{"compound": "Ag on the W site at the (112)[1-10] symmetric tilt grain boundary in C11b WSi2", "system": "one solute atom per 0.82 nm²", "method": "PBEsol", "remark": "not checked against measurements", "free-surface minus interface segregation energy per solute atom (Rice-Wang, negative = embrittling), with the most stable site on either fracture surface [eV]": -2.21}
{"compound": "aqueous Al-As scission with H3PO4 as the etching species (Al(OH)2(H2O)-AsH2 cluster for AlAs)", "system": "3 further explicit waters, etchant at 1 mol/L, a path on which the metal first binds the new group", "method": "ωB97M-V/C-PCM//B3LYP-D4", "remark": "this method missed its lab check; includes the metal's uptake of water; the metal may hold too few waters", "G_rel of intermediate 3 (bond intact, new non-H2O ligand on metal, zero at separated reactants, 25 °C) [kJ/mol]": -60.4, "relative Gibbs energy of the post-reaction complex (25 °C, separated reactants as zero) [kJ/mol]": -104.6}